Computed values

Q: What does PBE0-D3(BJ)//ωB97X-D3(BJ) give for the gas-phase dissociative electron attachment e⁻ + CoFCl(tmeda) → CoFCl⁻ + tmeda (tmeda: tetramethylethylenediamine) (remark: not checked against measurements)?
A: The thermodynamic threshold (T = 0 K) is 0.07 eV.